{"formula": "W3Ge2Si4", "sg": "Cm", "case": "+2.25% biaxial strain in the (100) plane, other dimensions held", "xc": "optB86b-vdW", "remark": "doubtful", "electronic density of states near the Fermi level (within about 0.2 eV) [states/eV per atom]": 0.142}
{"formula": "ZrTiS4", "sg": "R-3m", "xc": "r2SCAN meta-GGA", "electronic density of states near the Fermi level (within about 0.2 eV) [states/eV per atom]": 0.361}
{"formula": "hexagonal WPdGe", "sg": "P6̄2m", "xc": "r2SCAN meta-GGA", "electronic density of states near the Fermi level (within about 0.2 eV) [states/eV per atom]": 0.641}
{"formula": "TiSSe", "case": "sheet, +1.2% uniaxial strain in its plane, at right angles to a shortest lattice vector", "xc": "DFT (PBEsol)", "remark": "doubtful", "electronic density of states near the Fermi level (within about 0.2 eV) [states/eV per atom]": 0.205}
{"formula": "tetragonal HoFe₂Sn₂", "sg": "I4/mmm", "xc": "r2SCAN meta-GGA", "electronic density of states near the Fermi level (within about 0.2 eV) [states/eV per atom]": 0.887, "spin polarisation in the vicinity of the Fermi level [%]": -62.40, "maximum site-projected spin moment [Bohr magnetons]": 3.858}
{"formula": "epsilon-TaN", "sg": "P6̄2m", "case": "+3% biaxial strain in the (0001) plane, other dimensions held", "xc": "DFT (PBEsol)", "electronic density of states near the Fermi level (within about 0.2 eV) [states/eV per atom]": 0.105, "total energy per atom referenced to zero strain [meV atom⁻¹]": 45.01, "mean in-plane normal stress in the tension-positive convention [GPa]": 20.56}
{"formula": "monoclinic TaW₃Ag", "sg": "Cm", "case": "-2% uniaxial strain along [001]", "xc": "DFT (PBEsol)", "remark": "doubtful: the average over energy may be far from the value at the Fermi level itself, and can even change the other way", "electronic density of states near the Fermi level (within about 0.2 eV) [states/eV per atom]": 0.637}
{"formula": "rhombohedral Ta₂Nb₃C₅", "sg": "R3̄m", "case": "-1% biaxial strain in the (0001) plane", "xc": "DFT-LDA", "electronic density of states near the Fermi level (within about 0.2 eV) [states/eV per atom]": 0.361}
{"formula": "hexagonal Ni₄GeSi", "sg": "P6̄m2", "case": "on the lattice of Pt4GeSi", "xc": "DFT (PBE)", "electronic density of states near the Fermi level (within about 0.2 eV) [states/eV per atom]": 0.837}
{"formula": "hexagonal MoP", "sg": "P6₃/mmc", "xc": "DFT (PBE)", "electronic density of states near the Fermi level (within about 0.2 eV) [states/eV per atom]": 0.432}
{"formula": "hexagonal Sc₂Zr₂Al₃", "sg": "P6/mmm", "xc": "DFT (PBEsol)", "electronic density of states near the Fermi level (within about 0.2 eV) [states/eV per atom]": 0.818}
{"formula": "cubic Mn₄Te₃Se", "sg": "Pm3̄m", "xc": "DFT (PBE)", "remark": "not the ground state", "electronic density of states near the Fermi level (within about 0.2 eV) [states/eV per atom]": 0.614, "spin polarisation in the vicinity of the Fermi level [%]": -23.86, "maximum site-projected spin moment [Bohr magnetons]": 4.132}